Simulation summary

Task: estimate the r²SCAN result for intermetallic La2Pt4Zn3Al (P-4m2).
Answer: ε_2 at 0.5 eV excluding the intraband (Drude) term 91, ε_2 at 0.75 eV excluding the intraband (Drude) term 68, ε_2 at 1 eV excluding the intraband (Drude) term 49, ε_2 at 1.25 eV excluding the intraband (Drude) term 25, ε_2 at 1.5 eV excluding the intraband (Drude) term 18 and ε_2 at 2 eV excluding the intraband (Drude) term 12

Task: estimate the r²SCAN result for LaPdAl11 (C2/m).
Answer: ε_2 at 0.5 eV excluding the intraband (Drude) term 159, ε_2 at 0.75 eV excluding the intraband (Drude) term 111, ε_2 at 1 eV excluding the intraband (Drude) term 82, ε_2 at 1.25 eV excluding the intraband (Drude) term 61, ε_2 at 1.5 eV excluding the intraband (Drude) term 44 and ε_2 at 2 eV excluding the intraband (Drude) term 27